Calculations on moly disulfide (#205) (at 2 GPa) with DFT-r2SCAN yield a net spin moment of 0.67 μB/atom.
With TASK, we obtain for V2NbCr3N6 (#156) (remark: doubtful) a net spin moment of 0.66 μB/atom.
Calculations on FePd4Ni4 (I4/mmm) (-3% biaxial strain in the (110) plane) with DFT-PBEsol yield a net spin moment of 0.77 μB/atom.
With DFT-PBEsol, we obtain for Y2FeAu (P4/mmm) (+0.75% biaxial strain in the (001) plane) (remark: doubtful) a net spin moment of 0.28 μB/atom.
Calculations on Sc4ZrTaCo6 (I4/mmm) with HSE12s yield a net spin moment of 0.32 μB/atom.
Calculations on VLuF6 (#225) with DFT-r2SCAN yield a net spin moment of 0.25 μB/atom.
With r2SCAN+rVV10, we obtain for CrMn2I6 (C2/m) (+1% biaxial strain in the (001) plane, other dimensions held) a net spin moment of 1.56 μB/atom.
Calculations on MoV2S6 (#2) with DFT-HSE06 yield a net spin moment of 0.21 μB/atom.
Calculations on FeBe5 (#216) (-3% uniaxial strain along [001]) with DFT-PBEsol yield a net spin moment of 0.22 μB/atom.
Calculations on Mn2Mg2S3Se (#8) (+2% uniaxial strain along [001]) with DFT-r2SCAN yield a net spin moment of 0.00 μB/atom.
With DFT-r2SCAN, we obtain for FeCoAs (#129) a net spin moment of 0.80 μB/atom.
With mBEEF, we obtain for TiGaInScO6 (#146) a net spin moment of 0.10 μB/atom.